| compound | space group | method | formation energy from the elements [eV atom⁻¹] |
|---|---|---|---|
| Sc7Ni2Te2 | Imm2 | r2SCAN meta-GGA | -0.7 |
| C28H22N4O2 | P-1, no. 2 | r²SCAN+rVV10 | 0.0 |